formula	space group	method	result
MgNZr₃	Pm3̄m	PBEsol	electron-phonon resistivity at 300 K along the direction of highest conductivity 27.76 micro-ohm cm; ratio of the largest to the smallest principal resistivity 1.00; phonon contribution to the electrical resistivity at 77 K (Ziman formula) 4.09 micro-ohm cm; phonon-limited (1/ρ)(dρ/dT) at T = 300 K 0.38 % per K; Drude scattering time τ at 300 K 13.2 fs; Drude plasma frequency ωp from PBEsol 3.65 eV
Al₂BaIn₂	I4/mmm	PBEsol	electron-phonon resistivity at 300 K along the direction of highest conductivity 13.44 micro-ohm cm; ratio of the largest to the smallest principal resistivity 3.19; phonon contribution to the electrical resistivity at 77 K (Ziman formula) 3.18 micro-ohm cm; phonon-limited (1/ρ)(dρ/dT) at T = 300 K 0.356 % per K; Drude scattering time τ at 300 K 18.4 fs; Drude plasma frequency ωp from PBEsol 3.91 eV
RuSbZr	F4̄3m	PBEsol	electron-phonon resistivity at 300 K along the direction of highest conductivity 55.83 micro-ohm cm; ratio of the largest to the smallest principal resistivity 1.00; phonon contribution to the electrical resistivity at 77 K (Ziman formula) 9.16 micro-ohm cm; phonon-limited (1/ρ)(dρ/dT) at T = 300 K 0.36 % per K; Drude scattering time τ at 300 K 5.3 fs; Drude plasma frequency ωp from PBEsol 4.08 eV
CaCu	Cmcm	r2SCAN	electron-phonon resistivity at 300 K along the direction of highest conductivity 5.83 micro-ohm cm; ratio of the largest to the smallest principal resistivity 2.75; phonon-limited resistivity at 77 K from the Ziman formula (r2SCAN) 1.71 micro-ohm cm; temperature coefficient of resistivity (TCR) due to electron-phonon scattering at 300 K, calculated with r2SCAN 0.35 % per K; Drude relaxation time at 300 K (r2SCAN) 20.9 fs; r2SCAN plasma frequency 4.99 eV
L10 CoNi	-	PBEsol	electron-phonon resistivity at 300 K along the direction of highest conductivity 1.86 micro-ohm cm; mean spin polarization of the phonon-limited electrical conductivity 86 %; unsigned mean current spin polarisation with phonon scattering alone 86 %; maximum spin polarization of the phonon-limited current over all directions 87 %
CaNiSi₂Zn	I4̄m2	PBEsol	electron-phonon resistivity at 300 K along the direction of highest conductivity 9.90 micro-ohm cm; ratio of the largest to the smallest principal resistivity 1.24; phonon contribution to the electrical resistivity at 77 K (Ziman formula) 1.45 micro-ohm cm; phonon-limited (1/ρ)(dρ/dT) at T = 300 K 0.39 % per K; Drude scattering time τ at 300 K 17.9 fs; Drude plasma frequency ωp from PBEsol 4.91 eV
BCaHRu	P4/nmm	PBEsol	electron-phonon resistivity at 300 K along the direction of highest conductivity 40.05 micro-ohm cm; ratio of the largest to the smallest principal resistivity 7.47; phonon contribution to the electrical resistivity at 77 K (Ziman formula) 6.93 micro-ohm cm; phonon-limited (1/ρ)(dρ/dT) at T = 300 K 0.41 % per K; Drude scattering time τ at 300 K 16.5 fs; Drude plasma frequency ωp from PBEsol 2.30 eV
AlB2-type BaGa₂	-	PBEsol	electron-phonon resistivity at 300 K along the direction of highest conductivity 96.76 micro-ohm cm; ratio of the largest to the smallest principal resistivity 2.20; phonon contribution to the electrical resistivity at 77 K (Ziman formula) 24.46 micro-ohm cm; phonon-limited (1/ρ)(dρ/dT) at T = 300 K 0.345 % per K; Drude scattering time τ at 300 K 5.4 fs; Drude plasma frequency ωp from PBEsol 2.77 eV